Simulation summary

1. near-interfacial O_i defect in an a-HfO$_{2}$/a-InGa$_{3}$Zn$_{2}$O$_{8}$ stack, 0.7 Å from interface 1 in a-HfO$_{2}$, bonded to 1 O for q = +2 and to 2 Hf + 2 Zn for q = -2: TASK (remark: one site in one model; a metastable level in HSE06; the glass itself may hold the carrier; includes a wider rearrangement of the stack; the same calculation in HSE06 missed its lab check) Fermi level above the amorphous InGa$_{3}$Zn$_{2}$O$_{8}$ VBM at which charge states -1 and -2 have equal formation energy 0.68 eV